{"compound": "Zn2SnSiO6", "space_group": "R3", "method": "PBEsol", "hole mass (harmonic mean over directions) [m_e]": 2.801}